compound & space group & case & functional & remark & defect formation energy [eV] \\
\hline
boron nitride & P-6m2 & neutral point defect V_B (site 2 of 2), 48-atom supercell, B-rich conditions & r²SCAN+rVV10 & - & 10.38 \\
Ag8Cu & P-3m1 & neutral point defect V_Cu, 36-atom supercell, Ag-rich conditions & r²SCAN+SOC & doubtful: it includes the strain energy of another functional's geometry & 0.96 \\
Ga6AlP5As2 & Cm & neutral point defect V_P (site 5 of 5), 42-atom host supercell, chemical potentials taken from the elemental phases & PBEsol & - & 3.75 \\
BaTeI & C2/m & neutral point defect I_Te, 30-atom host supercell, chemical potentials taken from the elemental phases & r²SCAN+SOC & doubtful: it includes the strain energy of another functional's geometry & -0.31 \\
TiMo5Al2 & P-4m2 & neutral point defect Al_Ti, 32-atom host supercell, chemical potentials taken from the elemental phases & HSE06 & doubtful: it includes the strain energy of another functional's geometry & 1.10 \\
WMoGeSi3 & P4/mmm & neutral Si vacancy (next to 4 Ge, 1 Mo, 1 Si and 4 W), 48-atom cell, from the pure elements & HSE06 & doubtful: it includes the strain energy of another functional's geometry & 2.51 \\
Cd2SSe & Cm & neutral point defect Li_i, 32-atom host supercell, chemical potentials taken from the elemental phases & PBEsol & - & -0.25 \\
Pt4Ag5 & I4/mmm & neutral point defect Pt_Ag (next to 6 Ag and 6 Pt), 27-atom supercell, Ag-rich conditions & optB88-vdW & doubtful: it includes the strain energy of another functional's geometry & -0.04 \\
Y3Sc4N7 & R-3m & neutral point defect Sc_Y (site 2 of 2), 42-atom host supercell, chemical potentials taken from the elemental phases & LDA & doubtful: it includes the strain energy of another functional's geometry & -0.15 \\
PtPdSi2 & P21/m & neutral point defect V_Si (site 2 of 2), 32-atom host supercell, chemical potentials taken from the elemental phases & PET-OMAD-S (machine-learned potential) & - & 1.17 \\
ZnInNO & Pmc21 & neutral point defect V_O, 32-atom host supercell, chemical potentials taken from the elemental phases & MACE-MPA-0 (machine-learned potential) & - & 3.85 \\
Hf6CuAs2 & P31m & neutral point defect Hf_As, 27-atom host supercell, chemical potentials taken from the elemental phases & MACE-MPA-0 (machine-learned potential) & - & 3.50 \\
Sc10As3Se3 & P-62m & neutral point defect V_Se, 32-atom host supercell, chemical potentials taken from the elemental phases & HSE06 & doubtful: it includes the strain energy of another functional's geometry & 4.47 \\
HfAg3S4 & P-43m & neutral point defect V_S, 32-atom host supercell, chemical potentials taken from the elemental phases & PET-MAD-S 1.6 (machine-learned potential) & - & 1.15 \\
Ag9In2Ga & P4/mmm & neutral point defect V_In, 24-atom host supercell, chemical potentials taken from the elemental phases & r²SCAN+SOC & doubtful: it includes the strain energy of another functional's geometry & 0.80 \\
YScAs2O8 & I-4m2 & neutral point defect Y_Sc, 48-atom host supercell, chemical potentials taken from the elemental phases & HSE06 & - & -0.98 \\
In3S4 & P-1 & neutral point defect V_S (4-fold site), 35-atom supercell, In-rich conditions & r2SCAN & - & 0.53 \\
MgYPd2 & P4/mmm & neutral point defect V_Y, 32-atom host supercell, chemical potentials taken from the elemental phases & SCAN & doubtful: it includes the strain energy of another functional's geometry & 2.70 \\
ZrMnPt2 & P4/mmm & neutral Mn-on-Pt antisite, 32-atom cell, from the pure elements & SevenNet-0 (machine-learned potential) & - & 1.78 \\
Hf2Zr2Se5Te3 & P3m1 & neutral Se vacancy (site 5 of 5), 36-atom cell, from the pure elements & SevenNet-l3i5 (machine-learned potential) & doubtful: it includes the strain energy of another functional's geometry & 3.19 \\
Li4SrBi2 & R-3m & neutral point defect V_Sr, 49-atom host supercell, chemical potentials taken from the elemental phases & PET-OMat-S (machine-learned potential) & - & 2.89 \\
Ti3Al3Si2C4 & P-3m1 & neutral point defect Al_Ti (6-fold site), 48-atom host supercell, chemical potentials taken from the elemental phases & WC & doubtful: it includes the strain energy of another functional's geometry & 2.52 \\
Mg5IrPt4 & P4/mmm & neutral point defect Mg_Pt (next to 8 Mg and 6 Pt), 40-atom host supercell, chemical potentials taken from the elemental phases & r²SCAN+SOC & doubtful: it includes the strain energy of another functional's geometry & 1.56 \\
La3Au2Ag3 & P-62m & neutral point defect Au_Ag, 24-atom host supercell, chemical potentials taken from the elemental phases & SevenNet-0 (machine-learned potential) & - & -0.83 \\